At the r²SCAN+rVV10//rev-vdW-DF2 level, the reaction RuCp2(g) + CH3CH2OH(g) → Ru(s) + 2 CpH(g) + CH3CHO(g) (remark: this method missed its lab check, putting depositions too far uphill) shows a ΔG_rxn (200 °C, each gas at 1 bar) of 0.12 eV and a ΔG_rxn (300 °C, each gas at 1 bar) of -0.08 eV.
At the r²SCAN+rVV10//rev-vdW-DF2 level, the reaction 1/2 [Cu(Me-amd)]2(g) → Cu(s) + CH3CHNCH3(g) + HCN(g) + 1/2 H2(g) (Me-amd: N,N'-dimethylacetamidinate) (remark: this method missed its lab check, putting depositions too far uphill) shows a ΔG_rxn (200 °C, each gas at 1 bar) of -0.30 eV, a ΔG_rxn (300 °C, each gas at 1 bar) of -0.61 eV and a ΔG_rxn (400 °C, each gas at 1 bar) of -0.93 eV.
According to rev-vdW-DF2, the reaction 1/2 [RhCl(CO)2]2(g) + 1/10 Si2H6(g) → Rh(s) + 1/5 SiCl2(g) + 2 CO(g) + 3/5 HCl(g) (remark: this method missed its lab check, putting depositions too far uphill) has a ΔG_rxn (200 °C, each gas at 1 bar) of 0.01 eV, a ΔG_rxn (300 °C, each gas at 1 bar) of -0.29 eV and a ΔG_rxn (400 °C, each gas at 1 bar) of -0.59 eV.